Relaxed structures from a DFT study of these cases:
- a parallel bilayer of GaSe-type GaTe in AbbA BccB stacking; sites lettered from the bottom, anions in capitals
- a parallel bilayer of GaSe-type GaTe midway between AbbA BccB and AbbA CaaC stacking; sites lettered from the bottom, anions in capitals
- a parallel bilayer of GaSe-type GaTe in AbbA AbbA stacking; sites lettered from the bottom, anions in capitals
- a parallel bilayer of GaSe-type GaTe sliding from AbbA BccB to AbbA CaaC stacking; sites lettered from the bottom, anions in capitals
- a parallel bilayer of GaSe-type GaTe with its upper layer shifted 1/6 of the cell's long diagonal from AbbA AbbA stacking; sites lettered from the bottom, anions in capitals
- a parallel bilayer of GaSe-type GaTe with its upper layer shifted 5/12 of the cell's long diagonal from AbbA AbbA stacking; sites lettered from the bottom, anions in capitals

They can include metastable forms, forms that only their symmetry keeps from distorting, and reference structures, such as a clean host or a free molecule. Many lattices were held, and may come from another functional.

A free-standing sheet (4 Ga and 4 Te atoms), relaxed in r2SCAN+rVV10:
8
Lattice="3.5194 -2.0319 0 3.5194 2.0319 0 0 0 28" pbc="T T F"
Te 0 0 6.881
Ga 2.346 0 8.144
Ga 2.346 0 10.572
Te 0 0 11.838
Te 0 0 16.162
Ga 2.346 0 17.428
Ga 2.346 0 19.856
Te 0 0 21.119

A free-standing sheet (4 Ga and 4 Te atoms), relaxed in r2SCAN+rVV10 with the layers' lateral shift held:
8
Lattice="3.5194 -2.0319 0 3.5194 2.0319 0 0 0 28" pbc="T T F"
Te 0.015 0 7.044
Ga 2.361 0 8.308
Ga 2.334 0 10.736
Te 7.022 0 12.001
Te 1.19 0 15.999
Ga 3.53 0 17.264
Ga 3.506 0 19.692
Te 1.159 0 20.956

A free-standing sheet (4 Ga and 4 Te atoms), relaxed in r2SCAN+rVV10:
8
Lattice="3.5194 -2.0319 0 3.5194 2.0319 0 0 0 28" pbc="T T F"
Te 0 0 7.266
Ga 2.346 0 8.53
Ga 2.346 0 10.958
Te 0 0 12.223
Te 2.346 0 15.778
Ga 4.693 0 17.042
Ga 4.693 0 19.47
Te 2.346 0 20.733

A free-standing sheet (4 Ga and 4 Te atoms), relaxed in r2SCAN+rVV10 with the layers' lateral shift held:
8
Lattice="3.5194 -2.0319 0 3.5194 2.0319 0 0 0 28" pbc="T T F"
Te 7.03 0 7.23
Ga 2.336 0 8.494
Ga 2.356 0 10.921
Te 0.01 0 12.186
Te 2.925 0 15.814
Ga 5.276 0 17.079
Ga 5.285 0 19.506
Te 2.938 0 20.77

A free-standing sheet (4 Ga and 4 Te atoms), relaxed in r2SCAN+rVV10 with the layers' lateral shift held:
8
Lattice="3.5194 -2.0319 0 3.5194 2.0319 0 0 0 28" pbc="T T F"
Te 7.036 0 7.198
Ga 2.343 0 8.462
Ga 2.351 0 10.889
Te 0.002 0 12.154
Te 3.521 0 15.846
Ga 5.871 0 17.111
Ga 5.862 0 19.538
Te 3.516 0 20.802

A free-standing sheet (2 Ga and 2 Te atoms), relaxed in r2SCAN+rVV10:
4
Lattice="3.4948 -2.0319 0 3.4948 2.0319 0 0 0 19" pbc="T T F"
Te 6.987 0 7.016
Ga 2.332 0 8.287
Ga 2.332 0 10.713
Te 6.987 0 11.984

A free-standing sheet (2 Ga and 2 Te atoms), relaxed in r2SCAN+rVV10:
4
Lattice="3.544 -2.0319 0 3.544 2.0319 0 0 0 19" pbc="T T F"
Te 0.002 0 7.028
Ga 2.36 0 8.286
Ga 2.36 0 10.714
Te 0.002 0 11.972

A free-standing sheet (4 Ga and 4 Te atoms), relaxed in rev-vdW-DF2:
8
Lattice="3.5455 -2.047 0 3.5455 2.047 0 0 0 28" pbc="T T F"
Te 0 0 6.873
Ga 2.364 0 8.155
Ga 2.364 0 10.605
Te 0 0 11.891
Te 0 0 16.109
Ga 2.364 0 17.395
Ga 2.364 0 19.845
Te 0 0 21.127

A free-standing sheet (4 Ga and 4 Te atoms), relaxed in rev-vdW-DF2 with the layers' lateral shift held:
8
Lattice="3.5455 -2.047 0 3.5455 2.047 0 0 0 28" pbc="T T F"
Te 0.015 0 7.03
Ga 2.379 0 8.313
Ga 2.351 0 10.762
Te 7.073 0 12.048
Te 1.199 0 15.952
Ga 3.555 0 17.238
Ga 3.532 0 19.687
Te 1.168 0 20.97

A free-standing sheet (4 Ga and 4 Te atoms), relaxed in rev-vdW-DF2:
8
Lattice="3.5455 -2.047 0 3.5455 2.047 0 0 0 28" pbc="T T F"
Te 0 0 7.282
Ga 2.364 0 8.564
Ga 2.364 0 11.014
Te 0 0 12.3
Te 2.364 0 15.702
Ga 4.727 0 16.985
Ga 4.727 0 19.435
Te 2.364 0 20.717

A free-standing sheet (4 Ga and 4 Te atoms), relaxed in rev-vdW-DF2 with the layers' lateral shift held:
8
Lattice="3.5455 -2.047 0 3.5455 2.047 0 0 0 28" pbc="T T F"
Te 7.082 0 7.229
Ga 2.355 0 8.511
Ga 2.372 0 10.961
Te 0.009 0 12.247
Te 2.947 0 15.754
Ga 5.317 0 17.039
Ga 5.323 0 19.489
Te 2.959 0 20.771

A free-standing sheet (4 Ga and 4 Te atoms), relaxed in rev-vdW-DF2 with the layers' lateral shift held:
8
Lattice="3.5455 -2.047 0 3.5455 2.047 0 0 0 28" pbc="T T F"
Te 7.087 0 7.205
Ga 2.36 0 8.487
Ga 2.369 0 10.937
Te 0.002 0 12.222
Te 3.547 0 15.778
Ga 5.915 0 17.063
Ga 5.905 0 19.513
Te 3.542 0 20.795

A free-standing sheet (2 Ga and 2 Te atoms), relaxed in rev-vdW-DF2:
4
Lattice="3.5207 -2.047 0 3.5207 2.047 0 0 0 19" pbc="T T F"
Te 7.039 0 6.987
Ga 2.35 0 8.276
Ga 2.35 0 10.724
Te 7.039 0 12.013

A free-standing sheet (2 Ga and 2 Te atoms), relaxed in rev-vdW-DF2:
4
Lattice="3.5703 -2.047 0 3.5703 2.047 0 0 0 19" pbc="T T F"
Te 0.002 0 6.999
Ga 2.378 0 8.275
Ga 2.378 0 10.725
Te 0.002 0 12.001

A free-standing sheet (4 Ga and 4 Te atoms), relaxed in optB86b-vdW:
8
Lattice="3.5362 -2.0416 0 3.5362 2.0416 0 0 0 28" pbc="T T F"
Te 0 0 6.878
Ga 2.357 0 8.162
Ga 2.357 0 10.607
Te 0 0 11.895
Te 0 0 16.105
Ga 2.357 0 17.393
Ga 2.357 0 19.838
Te 0 0 21.122

A free-standing sheet (4 Ga and 4 Te atoms), relaxed in optB86b-vdW with the layers' lateral shift held:
8
Lattice="3.5362 -2.0416 0 3.5362 2.0416 0 0 0 28" pbc="T T F"
Te 0.018 0 7.042
Ga 2.375 0 8.326
Ga 2.343 0 10.77
Te 7.052 0 12.059
Te 1.198 0 15.942
Ga 3.549 0 17.229
Ga 3.521 0 19.674
Te 1.162 0 20.958

A free-standing sheet (4 Ga and 4 Te atoms), relaxed in optB86b-vdW:
8
Lattice="3.5362 -2.0416 0 3.5362 2.0416 0 0 0 28" pbc="T T F"
Te 0 0 7.284
Ga 2.357 0 8.568
Ga 2.357 0 11.013
Te 0 0 12.301
Te 2.357 0 15.701
Ga 4.715 0 16.986
Ga 4.715 0 19.431
Te 2.357 0 20.715

A free-standing sheet (4 Ga and 4 Te atoms), relaxed in optB86b-vdW with the layers' lateral shift held:
8
Lattice="3.5362 -2.0416 0 3.5362 2.0416 0 0 0 28" pbc="T T F"
Te 7.062 0 7.231
Ga 2.347 0 8.515
Ga 2.367 0 10.96
Te 0.01 0 12.248
Te 2.939 0 15.753
Ga 5.302 0 17.04
Ga 5.309 0 19.485
Te 2.952 0 20.769

A free-standing sheet (4 Ga and 4 Te atoms), relaxed in optB86b-vdW with the layers' lateral shift held:
8
Lattice="3.5362 -2.0416 0 3.5362 2.0416 0 0 0 28" pbc="T T F"
Te 7.069 0 7.209
Ga 2.354 0 8.493
Ga 2.363 0 10.938
Te 0.002 0 12.225
Te 3.538 0 15.775
Ga 5.899 0 17.062
Ga 5.89 0 19.507
Te 3.533 0 20.791

A free-standing sheet (2 Ga and 2 Te atoms), relaxed in optB86b-vdW:
4
Lattice="3.5114 -2.0416 0 3.5114 2.0416 0 0 0 19" pbc="T T F"
Te 7.02 0 6.987
Ga 2.344 0 8.278
Ga 2.344 0 10.722
Te 7.02 0 12.013

A free-standing sheet (2 Ga and 2 Te atoms), relaxed in optB86b-vdW:
4
Lattice="3.5609 -2.0416 0 3.5609 2.0416 0 0 0 19" pbc="T T F"
Te 0.002 0 6.999
Ga 2.371 0 8.277
Ga 2.371 0 10.723
Te 0.002 0 12.001

A free-standing sheet (4 Ga and 4 Te atoms), relaxed in LDA:
8
Lattice="3.4745 -2.006 0 3.4745 2.006 0 0 0 28" pbc="T T F"
Te 0 0 6.982
Ga 2.316 0 8.244
Ga 2.316 0 10.643
Te 0 0 11.909
Te 0 0 16.091
Ga 2.316 0 17.357
Ga 2.316 0 19.756
Te 0 0 21.018

A free-standing sheet (4 Ga and 4 Te atoms), relaxed in LDA with the layers' lateral shift held:
8
Lattice="3.4745 -2.006 0 3.4745 2.006 0 0 0 28" pbc="T T F"
Te 0.013 0 7.154
Ga 2.329 0 8.416
Ga 2.305 0 10.816
Te 6.934 0 12.081
Te 1.171 0 15.919
Ga 3.482 0 17.184
Ga 3.464 0 19.584
Te 1.148 0 20.846

A free-standing sheet (4 Ga and 4 Te atoms), relaxed in LDA:
8
Lattice="3.4745 -2.006 0 3.4745 2.006 0 0 0 28" pbc="T T F"
Te 0 0 7.431
Ga 2.316 0 8.693
Ga 2.316 0 11.093
Te 0 0 12.361
Te 2.316 0 15.641
Ga 4.633 0 16.907
Ga 4.633 0 19.306
Te 2.316 0 20.568

A free-standing sheet (4 Ga and 4 Te atoms), relaxed in LDA with the layers' lateral shift held:
8
Lattice="3.4745 -2.006 0 3.4745 2.006 0 0 0 28" pbc="T T F"
Te 6.938 0 7.381
Ga 2.305 0 8.643
Ga 2.327 0 11.042
Te 0.011 0 12.309
Te 2.888 0 15.692
Ga 5.21 0 16.958
Ga 5.216 0 19.357
Te 2.9 0 20.619

A free-standing sheet (4 Ga and 4 Te atoms), relaxed in LDA with the layers' lateral shift held:
8
Lattice="3.4745 -2.006 0 3.4745 2.006 0 0 0 28" pbc="T T F"
Te 6.944 0 7.342
Ga 2.312 0 8.604
Ga 2.323 0 11.003
Te 0.003 0 12.27
Te 3.477 0 15.73
Ga 5.797 0 16.997
Ga 5.786 0 19.396
Te 3.47 0 20.658

A free-standing sheet (2 Ga and 2 Te atoms), relaxed in LDA:
4
Lattice="3.4501 -2.006 0 3.4501 2.006 0 0 0 19" pbc="T T F"
Te 6.898 0 7.032
Ga 2.303 0 8.301
Ga 2.303 0 10.699
Te 6.898 0 11.968

A free-standing sheet (2 Ga and 2 Te atoms), relaxed in LDA:
4
Lattice="3.4988 -2.006 0 3.4988 2.006 0 0 0 19" pbc="T T F"
Te 0.003 0 7.045
Ga 2.33 0 8.3
Ga 2.33 0 10.7
Te 0.003 0 11.955

A free-standing sheet (4 Ga and 4 Te atoms), relaxed in r2SCAN+rVV10 with the layers' lateral shift held:
8
Lattice="3.5194 -2.0319 0 3.5194 2.0319 0 0 0 28" pbc="T T F"
Te 3.518 2.017 7.128
Ga 2.345 -0.015 8.392
Ga 2.349 0.012 10.82
Te 3.52 -2.014 12.085
Te 3.52 0.49 15.915
Ga 5.868 0.496 17.18
Ga 5.864 0.523 19.608
Te 3.518 0.523 20.872
